First-principles data

Calculations on monoclinic In2Ga2TeSe2S [Cm] with optPBE-vdW yield a formation energy of -0.5 eV per atom.